- trigonal Hg₂Sb₂Te₅ in P-3m1, trigonal: DFT-LDA density of states within about 0.4 eV of the Fermi level 0.326 states/eV per atom
- silver subfluoride (Ag₂F): DFT-LDA (remark: doubtful) density of states within about 0.4 eV of the Fermi level 0.126 states/eV per atom
- NbWAl6 in P4/mmm, neutral Al vacancy (next to 8 Al and 4 W), 32-atom cell, from the pure elements: DFT (PBEsol) defect formation energy 0.45 eV
- Hf4TiS10 in P-1, neutral S vacancy (site 2 of 5), 30-atom cell, from the pure elements: MACE-MPA-0 (machine-learned potential) (remark: doubtful: it includes the strain energy of another functional's geometry) defect formation energy 2.74 eV
- dhcp aluminum (0001) surface, thickness t = 4.7 Å: DFT (PBEsol) surface energy 0.93 J/m2; vs experiment: Al (fcc, Fm-3m): mean surface energy = 1.1 J/m²
- orthorhombic W-Ag compound W₂Ag (010) surface in Fmmm, orthorhombic, thickness t = 8.9 Å: DFT (PBE) work function 4.56 eV
- Ta3CoW2Mo3 in R3: DFT (PBEsol) net moment 0.18 μB/atom
- hexagonal NbMo₃N₄ (niobium molybdenum nitride) in P-6m2, hexagonal, tungsten-on-niobium substitution (WNb), site fraction 1/4: PET-OMAD-S (machine-learned potential) substitution energy 1.39 eV